compound	symmetry	case	functional	remark	result
gamma TiAl	-	single silver impurity atom	r²SCAN	it replaces Al	heat of solution at saturation 0.15 eV; change of volume 3.4 Å³ per solute atom
TiVN2	#123	dilute O_N	r²SCAN	-	heat of solution at saturation 0.09 eV; change of volume 1.6 Å³ per solute atom
Ba2Nb5O9	P4/mmm	dilute Sb solute	r²SCAN	it replaces Nb	heat of solution at saturation 3.61 eV; change of volume 3.6 Å³ per solute atom
YbAuIn	#189	single manganese impurity atom	r²SCAN	it replaces Au	heat of solution at saturation 0.13 eV; change of volume -0.6 Å³ per solute atom; solute moment 3.8 μB
LaRh3Si2	Imma	dilute P solute	r²SCAN	it replaces Si	heat of solution at saturation 0.20 eV; change of volume -1.3 Å³ per solute atom
L21 Rh2CuSn	-	single ruthenium impurity atom	r²SCAN	it replaces Rh	heat of solution at saturation 0.57 eV; change of volume 0.1 Å³ per solute atom
V8C7	#212	single aluminum impurity atom	r²SCAN	it replaces V	heat of solution at saturation 1.07 eV; change of volume 0.9 Å³ per solute atom
TaAs	#109	single copper impurity atom	r²SCAN	it replaces Ta	heat of solution at saturation 2.31 eV; change of volume 1.3 Å³ per solute atom